{"compound": "W (110), bare", "system": "reaction Hf(OtBu)4 → C16H35HfO4* + H* (by C-H scission; Hf(OtBu)4 = tetrakis(tert-butoxo)hafnium) at a full inhibitor layer of butanal (bound by butanal → C4H7O* + ½ H2; 4.0 per nm²), less one molecule per cell,, lateral cell area: 1.48 nm²", "method": "r2SCAN+rVV10", "Bader charge of the reacting W atom at the transition state [e]": 0.30, "Bader charge of the reacting C atom at the transition state [e]": -0.25, "Bader charge of the reacting H atom at the transition state [e]": -0.19}
{"compound": "pristine monoclinic WO3(001)", "system": "ligand transfer O* + SF4 → O-SF3* + F*, which hands F to a top W atom (originally bonded to 5 O), lateral cell area of 1.08 nm²", "method": "r2SCAN+rVV10", "Bader charge of the reacting W atom at the transition state [e]": 3.21, "Bader charge of the reacting O atom at the transition state [e]": -0.91, "Bader charge of the reacting S atom at the transition state [e]": 2.48, "Bader charge of the reacting F atom at the transition state [e]": -0.67}
{"compound": "O-WF5*-bearing amorphous Al2O3 surface with 7.2 OH per nm², made by O-H* + WF6 → O-WF5* + HF", "system": "reaction WF5* + H2 → WHF4* + HF, lateral cell area: 1.11 nm²", "method": "r2SCAN+rVV10", "remark": "one patch of a glass that a learned potential made; the precursor's own reaction is doubtful; the slab has a lower form", "Bader charge of the reacting W atom at the transition state [e]": 3.25, "Bader charge of the reacting F atom at the transition state [e]": -0.68}
{"compound": "α-cristobalite SiO2(101) surface with a single-silanol density of 4.9 nm⁻²", "system": "reaction O-WF5* + H2O2 → O-WF4(OOH)* + HF (co-reactant's ligand exchange; following O-H* + WF6 → O-WF5* + HF; the grafted W is bonded to one O of the surface), 1.63 nm² slab cell", "method": "r2SCAN+rVV10", "Bader charge of the reacting W atom at the transition state [e]": 3.37, "Bader charge of the reacting F atom at the transition state [e]": -0.72}